{"formula": "Mg2La2Pd", "sg": "No. 139", "case": "(001) in-plane biaxial strain of +3%, no out-of-plane cell relaxation", "xc": "HSE06", "remark": "doubtful", "density of states within about 0.2 eV of the Fermi level [states/eV per atom]": 0.641}
{"formula": "ordered LiCl0.5I0.5", "sg": "No. 122", "case": "under biaxial strain of +1.5% in the (001) plane", "xc": "GW (G₀W₀@r2SCAN)", "computed band gap [eV]": 6.9}
{"formula": "ordered Hg0.5Zn0.5S0.5Te0.5", "sg": "No. 24", "case": "+1.5% [001] uniaxial strain", "xc": "vdW-DF3-opt2", "volume [Å³/atom]": 27}
{"formula": "Tl4H4Te3Se", "sg": "P1", "xc": "SevenNet-l3i5+D3(BJ) (machine-learned potential)", "remark": "doubtful: the cell and its end members may not have kept one structure", "energy of mixing from TlHSe and TlHTe in the P-1 structure [meV/atom]": 2.719}